| Crystal | Symmetry | System | Method | Result |
|---|---|---|---|---|
| LuMg2O2(BO3) | Pbam | - | HSE06 | computed smallest direct gap 6.25 eV |
| nickel(II) nitrate (Ni(NO3)2) | P-1 | (011) face | r²SCAN+U+rVV10 | E_surf 0.42 J m⁻² |